## Heusler InPd<sub>2</sub>Dy
r2SCAN results
formation energy: -0.89 eV/atom

## Ti<sub>2</sub>LaO<sub>5</sub>F (space group Cm)
r2SCAN results
highest vibration at Γ, without the longitudinal shift: 751 cm⁻¹
strongest Raman line between 120 and 400 cm⁻¹: 127 cm⁻¹
scattering efficiency of the strongest Raman line between 120 and 400 cm⁻¹: 2040.3 10⁻⁹ per cm and steradian
scattering efficiency of all the Raman lines between 120 and 400 cm⁻¹, longitudinal ones aside: 2780.1 10⁻⁹ per cm and steradian
share of the strongest Raman line between 120 and 400 cm⁻¹ in the spectrum's area: 56 %

## Ta2WMo (space group Fm-3m)
r2SCAN results
resistivity at 300 K of a square wire 8 nm wide in r2SCAN: 15.5 μΩ cm

## SnBaS<sub>2</sub> (space group R-3m)
r2SCAN+rVV10 results
formation energy: -1.38 eV/atom